Simulation summary

crystal & case & functional & remark & result \\
\hline
Si0.5Ge0.5(100)-(2×1), with one H on each dimer atom, then modified (added HCl: 4.9 per nm²) & recoil ejection of SiCl3 from the surface, kick along the outward normal to the group SiCl3 as a whole, which has 1 Si-Ge bond to the surface and whose Si lies 1.18 Å below the highest atom, 1.22 nm² cell at 0 K & DFT (r2SCAN) & not checked against measurements & frozen-atom removal energy (to take neutral SiCl3 far away with every atom frozen) 2.74 eV \\
initially bare Si(100), with buckled dimers (p(2×2)), then modified (added F: 13.5 per nm²) & recoil ejection of F from the surface, kick along the outward normal to the F atom, which has 1 F-Si bond to the surface and is outermost, 1.18 nm² cell at 0 K & HSE06 on r2SCAN geometries & the same calculation in r2SCAN missed its lab check on differences between elements' cohesive energies & frozen-atom removal energy (to take neutral F far away with every atom frozen) 5.63 eV \\
α-cristobalite SiO2(101) with 4.9 single silanols per nm², then modified (added HCl: 1.2 per nm²) & recoil ejection of Cl from the surface, kick along the outward normal to the Cl atom, which has no covalent bonds to the surface and is outermost, 1.63 nm² cell at 0 K & DFT (r2SCAN) & not checked against measurements; it's an ion on the surface but leaves neutral, so this includes moving an electron & frozen-atom removal energy (to take neutral Cl far away with every atom frozen) 5.64 eV \\
rearranged form of amorphous Si3N4 with NH2 and NH, then modified (added HCl: 5.2 per nm²) & recoil ejection of NH4 from the surface, kick along the outward normal to the group NH4 as a whole, which has no covalent bonds to the surface and whose N lies 1.01 Å below the highest atom, 1.16 nm² cell at 0 K & RPBE on r2SCAN geometries & not checked against measurements; it's an ion on the surface but leaves neutral, so this includes moving an electron; a learned potential made the glass & frozen-atom removal energy (to take neutral NH4 far away with every atom frozen) 4.76 eV \\
O-modified TiN(100) (1.4 O nm⁻² added to the bare surface) & recoil ejection of TiO from the surface, entire TiO fragment knocked perpendicularly away from the surface, initially held by 5 Ti–N bonds with its Ti atom 1.66 Å lower than the highest atom, lateral cell area 0.71 nm², 0 K & DFT (r2SCAN) & not checked against measurements & frozen-atom removal energy (to take neutral TiO far away with every atom frozen) 7.71 eV \\